DFT results

formula & space group & case & functional & result \\
\hline
intermetallic Sr3LaPd4 & #229 & ISPIN = 1 & r2SCAN & ρ_calc 6.88 g/cc; cohesive energy per atom 3.82 eV atom⁻¹; electronic DOS g(EF) 0.313 per eV per atom \\
AlW2Sc2C2N & #194 & - & r2SCAN & ρ_calc 8.78 g/cc; energy above the convex hull of competing phases 15 meV atom⁻¹; cohesive energy per atom 6.77 eV atom⁻¹; electronic DOS g(EF) 0.31 per eV per atom \\